| Crystal | Symmetry | Theory | Stokes shift of Sb(III) luminescence [eV] |
|---|---|---|---|
| orthorhombic magnesium orthosilicate (Mg<sub>2</sub>SiO<sub>4</sub>) | Cmc2<sub>1</sub>, no. 36 | r²SCAN with spin-orbit coupling, ΔSCF | 1.22 |